DFT results

Mg2Hf2GeO8 (C2, monoclinic) by r²SCAN+D3(BJ)-ATM -> calculated band gap 4.2 eV
LiScAuAl (F-43m, cubic) by AM05 -> volume 16 Å³ per atom
BaCu2O2 (I4_1/amd, tetragonal), applied [001]–[100] shear of +2.25% by r2SCAN meta-GGA -> lowest optical phonon at the zone centre (negative if imaginary) 49.94 cm⁻¹, mean electronic relative permittivity 5.546, long-wavelength refractive index (mean over directions) 2.355
In2AlGaB2P6 (P1, triclinic) by M06-SX -> calculated band gap 1.3 eV